{"formula": "the gas-phase dissociation SbF4 → SbF3 + F", "xc": "B2GP-PLYP-D3(BJ)//ωB97X-D3(BJ)", "remark": "not checked against measurements", "0 K bond dissociation energy [eV]": 1.61}
{"formula": "clean Cu(111) surface", "case": "surface Cu atom (bonded to 9 Cu, and to C of the adsorbate; level with the adsorbate-free surface's top heavy atom; one of 3 alike) beside reacted COS (split into CO (on Cu) and S (on Cu)), adsorbed at a surface density of 1.14 × 10¹⁴ per cm²", "xc": "r²SCAN ΔSCF on r²SCAN+rVV10 geometries", "remark": "its lab check passed, but had no case like this; other products may be lower", "Cu 2p3/2 binding energy (referenced to the Fermi level, calibrated to one measured line) [eV]": 933.04, "Cu 2p3/2 core-level shift with respect to the substrate line [eV]": 0.24, "initial-state contribution to the Cu 2p3/2 core-level shift relative to the substrate peak [eV]": 0.29, "relaxation contribution to the Cu 2p3/2 chemical shift with respect to the substrate peak [eV]": -0.05}
{"formula": "gas-phase reaction Cu(nacnac)(NH3) → Cu(nacnac) + NH3", "case": "nacnac: N,N'-dimethyl-2,4-pentanediiminato", "xc": "ωB97M-V//PBE0-D3(BJ)", "remark": "this method missed its lab check", "bond dissociation enthalpy (BDE) at 298 K [kJ/mol]": 69.9, "ΔGr at 298 K and 1 bar [kJ/mol]": 36, "ΔGr at 500 K and 1 bar [kJ/mol]": 11, "ΔGr at 700 K and 1 bar [kJ/mol]": -14}
{"formula": "AlMe2Cl adsorbed on GaN(0001), with NH2 on three in four of the top Ga atoms and NH3 on the rest", "case": "coverage 0.95 per nm², intact", "xc": "ωB97M-V//r²SCAN+rVV10", "remark": "not checked against measurements; the slab has an unscreened polarization field", "adsorption energy relative to half a free dimethylaluminum chloride molecule, [AlMe2Cl]2 [eV]": -0.69}